AlP:C (F-43m, [C] = 1.5×10²¹ cm⁻³, 6.25% of the Al sublattice) (periodic neutral impurities, r2SCAN lattice of the undoped host, spin-orbit coupling neglected) was studied in r2SCAN (remark: not checked against measurements; one dopant per cell can't show mixed charge states), where its number of free charge carriers in the host bands per impurity atom equals 0.00.
2H-WSe2 (P63/mmc) with Te on 6.25% of the Se sites (2.0×10²¹ cm⁻³) (bulk layered crystal, periodic array of neutral dopants, at the undoped r2SCAN+rVV10 lattice, no spin-orbit coupling) was studied in TASK on r²SCAN+rVV10 geometries (remark: not checked against measurements), where its number of free charge carriers in the host bands per impurity atom equals 0.00.
heavily doped InP (F-43m) with 3.12% substitution of In by Ga ([Ga] = 6.1×10²⁰ cm⁻³) (non-SOC calculation, ordered array of charge-neutral dopants, undoped r2SCAN+rVV10 cell parameters) was studied in r2SCAN (remark: not checked against measurements), where its number of free charge carriers in the host bands per impurity atom equals 0.00.
heavily doped InAs (F-43m) with 3.12% substitution of In by Ga ([Ga] = 5.6×10²⁰ cm⁻³) (non-SOC calculation, ordered array of charge-neutral dopants, undoped r2SCAN+rVV10 cell parameters) was studied in TASK on r²SCAN geometries (remark: not checked against measurements), where its number of free charge carriers in the host bands per impurity atom equals 0.00.
GaAlAs2 (P-4m2) with O on 3.12% of the As sites (6.8×10²⁰ cm⁻³) (ordered alloy, periodic array of neutral dopants, at the undoped r2SCAN lattice, site symmetry m, no spin-orbit coupling) was studied in TASK on r²SCAN geometries (remark: not checked against measurements; another form is close in energy, and other methods may prefer it; one dopant per cell can't show mixed charge states), where its number of free charge carriers in the host bands per impurity atom equals 0.00.
diamond (Fd-3m) with 3.12% of the C atoms replaced by Ge (5.5×10²¹ cm⁻³) (periodic neutral impurities, r2SCAN lattice of the undoped host, spin-orbit coupling neglected) was studied in LAK on r²SCAN geometries (remark: not checked against measurements), where its number of free charge carriers in the host bands per impurity atom equals 0.00.
InSb (F-43m) with C on 1.56% of the In sites (2.3×10²⁰ cm⁻³) (periodic array of neutral dopants, at the undoped r2SCAN+rVV10 lattice, no spin-orbit coupling) was studied in r2SCAN (remark: not checked against measurements; one dopant per cell can't show mixed charge states), where its number of free charge carriers in the host bands per impurity atom equals 0.00.
Within LAK on r²SCAN+rVV10 geometries, 2H-phase MoS₂ (P63/mmc) with 1% Te-for-S substitution (dopant concentration 3.7×10²⁰ cm⁻³) (layered crystal in bulk form, neutral dopant superlattice, r2SCAN+rVV10 cell parameters of the undoped host, SOC excluded) (remark: not checked against measurements) is found to have a number of free charge carriers in the host bands per impurity atom of 0.00.